DFT results

According to DFT-HSE06, Li-doped polar orthorhombic Hf0.5Zr0.5O2 (Pca2₁) with Li on 6.25% of cation sites and charge-compensating vacancies on 4.69% of O sites (stress-free, one Hf15Zr15Li2O61 SQS, monodomain, 1 = long axis, 3 = polarization direction with fluorite as the nonpolar reference) (remark: not checked against measurements; the polar phase is strongly distorted) has a 31 component of the piezoelectric stress tensor e of 0.71 C/m2, a 32 component of the piezoelectric stress tensor e of -1.14 C/m2, a 15 component of the piezoelectric stress tensor e of 0.14 C/m2 and a 24 component of the piezoelectric stress tensor e of 0.75 C/m2. At the DFT-r2SCAN level, wurtzite GaN with Li on 16.7% of the cation sites and Ta on 16.7% of the cation sites (stress-free, one quasi-random Ga32Li8Ta8N48 cell, single domain) (remark: not checked against measurements) shows a 31 component of the piezoelectric stress tensor e of -0.35 C/m2, a 15 component of the piezoelectric stress tensor e of -0.18 C/m2 and an e31,f of -0.72 C/m2. According to DFT-HSE06, Pca21-phase HfO2 doped with 12.5% Y and 6.25% Ge (cation-site basis) and containing 3.12% compensating O vacancies (O-site basis) (stress-free, one Hf26Y4Ge2O62 SQS, monodomain, 1 = long axis, 3 = polarization direction with fluorite as the nonpolar reference) (remark: not checked against measurements) has a 31 component of the piezoelectric stress tensor e of -1.23 C/m2, a 32 component of the piezoelectric stress tensor e of -0.95 C/m2, a 15 component of the piezoelectric stress tensor e of 0.02 C/m2 and a 24 component of the piezoelectric stress tensor e of 0.63 C/m2. According to DFT-HSE06, cation-codoped polar orthorhombic HfO2 containing Sc (9.38% of cation sites) and V (9.38% of cation sites) (stress-free, one Hf26Sc3V3O64 SQS, monodomain, 1 = long axis, 3 = polarization direction with fluorite as the nonpolar reference) (remark: not checked against measurements) has a 31 component of the piezoelectric stress tensor e of -1.40 C/m2, a 32 component of the piezoelectric stress tensor e of -0.84 C/m2, a 15 component of the piezoelectric stress tensor e of -0.51 C/m2 and a 24 component of the piezoelectric stress tensor e of 0.26 C/m2.